Task: estimate the rev-vdW-DF2 result for HfTa$_4$W$_2$C$_7$ in R3m (biaxial ε$_∥$ = +1.5%, (0001) plane).
Answer: density of states within about 0.4 eV of the Fermi energy 0.336 states/eV per atom

Task: estimate the rVV10 result for NbW$_2$MoS$_8$ in P-6m2 (remark: doubtful).
Answer: density of states within about 0.4 eV of the Fermi energy 0.188 states/eV per atom

Q: What does GGA-PBEsol give for LuLaRu$_6$Si$_4$ in P6/mmm (biaxial ε$_∥$ = -2%, (0001) plane)?
A: The density of states within about 0.4 eV of the Fermi energy is 0.835 states/eV per atom and the direction-averaged in-plane stress σ$_{ip}$ (positive for tension) is -6.738 GPa.

Task: estimate the r²SCAN result for PbSi5Ge6 in P3m1.
Answer: density of states within about 0.4 eV of the Fermi energy 0.117 states/eV per atom

Q: What does GGA-PBE give for ZrWMo4N6 in P3m1?
A: The density of states within about 0.4 eV of the Fermi energy is 0.416 states/eV per atom.

Q: What does DFT-LDA give for V$_2$WMoS$_8$ in Pmm2 (biaxial ε$_∥$ = -0.75%, (010) plane) (remark: doubtful)?
A: The density of states within about 0.4 eV of the Fermi energy is 0.450 states/eV per atom.

Task: estimate the DFT-LDA result for Ag$_2$CuHgAs$_2$S$_6$ in P1.
Answer: density of states within about 0.4 eV of the Fermi energy 0.358 states/eV per atom

Q: What does rev-vdW-DF2 give for TiW$_2$AlCo$_8$ in P3m1?
A: The density of states within about 0.4 eV of the Fermi energy is 1.377 states/eV per atom, the spin polarization around the Fermi energy is -4.41 % and the largest on-site spin moment is 0.598 μB.

Task: estimate the PBE+D3(BJ) result for TiPt$_3$SSe$_7$ in Pm ([010] axis strained uniaxially by +2.4%).
Answer: density of states within about 0.4 eV of the Fermi energy 0.272 states/eV per atom, energy difference ΔE with respect to the unstrained lattice 4.149 meV atom⁻¹ and uniaxial tensile stress (negative in compression) 2.816 GPa

Task: estimate the rVV10 result for Y$_2$Ge$_2$Te$_5$ in P-3m1 (ordered, space group P-3m1, 43% unlike pairs) (remark: doubtful).
Answer: density of states within about 0.4 eV of the Fermi energy 0.193 states/eV per atom

Q: What does DFT-LDA give for Ge$_2$BiGaTe$_5$ in P3m1 (ordered, space group P3m1, 10% unlike pairs)?
A: The density of states within about 0.4 eV of the Fermi energy is 0.350 states/eV per atom.

Q: What does GGA-PBEsol give for La$_3$Ni$_4$Si$_4$ in Immm (biaxial ε$_∥$ = +1%, (001) plane)?
A: The density of states within about 0.4 eV of the Fermi energy is 0.799 states/eV per atom, the energy difference ΔE with respect to the unstrained lattice is 1.486 meV atom⁻¹ and the direction-averaged in-plane stress σ$_{ip}$ (positive for tension) is 1.540 GPa.

Task: estimate the LAK result for As$_4$AlGaN$_3$P$_3$ in P3m1.
Answer: density of states within about 0.4 eV of the Fermi energy 0.190 states/eV per atom

Q: What does WC give for Fe$_2$Ga in Cmmm?
A: The density of states within about 0.4 eV of the Fermi energy is 0.870 states/eV per atom and the largest on-site spin moment is 1.858 μB.

Q: What does GGA-PBE give for Ba$_5$Ge$_3$H in I4/mcm (remark: doubtful)?
A: The density of states within about 0.4 eV of the Fermi energy is 0.485 states/eV per atom.

Q: What does r²SCAN give for ZrWAlC in P-6m2?
A: The density of states within about 0.4 eV of the Fermi energy is 0.500 states/eV per atom.

Q: What does r²SCAN give for In (indium) in Pm-3m?
A: The density of states within about 0.4 eV of the Fermi energy is 0.529 states/eV per atom.

Task: estimate the RPBE result for NbHfO₄ in No. 7 (remark: doubtful: the average over energy may be far from the value at the Fermi level itself, and can even change the other way).
Answer: density of states within about 0.4 eV of the Fermi energy 0.406 states/eV per atom

Task: estimate the GGA-PBE result for CoFe in P-1.
Answer: density of states within about 0.4 eV of the Fermi energy 0.885 states/eV per atom, spin polarization around the Fermi energy -57.66 %, largest on-site spin moment 2.588 μB and relative energy E$_{rel}$ (reference: P21/m ordering) -1.919 meV atom⁻¹
Experiment gives CoFe (CuZn type, Pm-3m) an ordered moment of 3 μB (for Fe, ordered state).

Task: estimate the GGA-PBE result for TiCrC$_2$ in Fd-3m.
Answer: density of states within about 0.4 eV of the Fermi energy 0.615 states/eV per atom, spin polarization around the Fermi energy 30.62 % and largest on-site spin moment 0.909 μB

Q: What does GGA-PBE give for Li$_2$VSe$_2$ in I222?
A: The density of states within about 0.4 eV of the Fermi energy is 0.410 states/eV per atom, the spin polarization around the Fermi energy is 50.13 % and the largest on-site spin moment is 1.915 μB.

Task: estimate the vdW-DF-C09 result for MoReS$_2$Te$_2$ in Imm2 (biaxial ε$_∥$ = +3%, (001) plane).
Answer: density of states within about 0.4 eV of the Fermi energy 0.413 states/eV per atom

Q: What does r²SCAN give for selenospinel CuRh$_2$Se$_4$ (at p = 10 GPa)?
A: The density of states within about 0.4 eV of the Fermi energy is 0.409 states/eV per atom.

Task: estimate the GGA-PBE result for HfW$_2$N$_3$ in P2/m (remark: doubtful: it relaxed to a cell whose proportions differ from the given one's by over 8%).
Answer: density of states within about 0.4 eV of the Fermi energy 0.534 states/eV per atom

Q: What does DFT-LDA give for RuCoNi$_2$Si$_8$ in P4mm?
A: The density of states within about 0.4 eV of the Fermi energy is 0.288 states/eV per atom.

Task: estimate the r²SCAN result for Li$_{13}$Ge$_5$ in P-3m1.
Answer: density of states within about 0.4 eV of the Fermi energy 0.161 states/eV per atom

Task: estimate the GGA-PBE result for ThCr2Si2-type BaCo$_2$As$_2$ (ferromagnetic).
Answer: density of states within about 0.4 eV of the Fermi energy 0.779 states/eV per atom, spin polarization around the Fermi energy 17.31 % and largest on-site spin moment 0.488 μB

Q: What does GGA-PBE give for HfTa3O8 in P4/mmm (remark: doubtful)?
A: The density of states within about 0.4 eV of the Fermi energy is 0.749 states/eV per atom.

Task: estimate the GGA-PBEsol result for CoPtSi4 in R-3m (on the lattice of CoNiSi4).
Answer: density of states within about 0.4 eV of the Fermi energy 0.177 states/eV per atom

Q: What does LAK give for rubidium-intercalated graphite (RbC$_8$) (at p = 8 GPa) (remark: doubtful)?
A: The density of states within about 0.4 eV of the Fermi energy is 0.159 states/eV per atom.

Q: What does r2SCAN+D3(BJ)-ATM+SOC give for Ti$_8$Mo$_4$CN$_3$ in P-3m1?
A: The density of states within about 0.4 eV of the Fermi energy is 0.834 states/eV per atom.

Task: estimate the GGA-PBEsol result for Ti$_5$Mo$_2$C$_3$N$_4$ in Imm2 (biaxial ε$_∥$ = +1.5%, (100) plane) (remark: doubtful: the average over energy may be far from the value at the Fermi level itself, and can even change the other way).
Answer: density of states within about 0.4 eV of the Fermi energy 0.427 states/eV per atom